We ran PBEsol on ordered Hf0.75Ti0.25C (space group Pm-3m) and found that its mean atomic volume is 11.7 Å3/atom. When pentacopper silicide (space group R32) is calculated with HSE06, the lowest ω_opt(Γ) (< 0 if imaginary) is 96.38 cm⁻¹. We ran BEEF-vdW on Ta2MoCo (space group P4/mmm) and found that its lowest ω_opt(Γ) (< 0 if imaginary) is 87.70 cm⁻¹. When BaPdZn2 (space group R-3m) (on the lattice of BaCuZn2) is calculated with HSE06, the calculated band gap is 0.00 eV. We ran SevenNet-0 (machine-learned potential) on AlIn4Sb3As2 (space group Imm2) (remark: without LO-TO splitting) and found that its ω_max(Γ) is 282 cm⁻¹. We ran LDA on Hf3SiO8 (space group Immm) and found that its mean atomic volume is 10.8 Å3/atom. When La2Si2O7 (space group C2/m) is calculated with PBEsol (remark: doubtful), the orientationally averaged effective hole mass (harmonic average) is 1.272 m_e. We ran HSE06 on Ag3PdNi (space group P2/m) (at 4 GPa) and found that its net magnetization is 0.20 Bohr magnetons per atom.